{"formula": "Ru(cyclo[C(CHCH3)CHCHCHCH])(EtCp) adsorbed on Ru(10-11)", "xc": "r²SCAN+rVV10//rev-vdW-DF2", "remark": "the same calculation in rev-vdW-DF2 missed its lab check", "reaction energy of formation from solid ruthenium, gaseous CH4 and gaseous H2 [eV]": 11.37}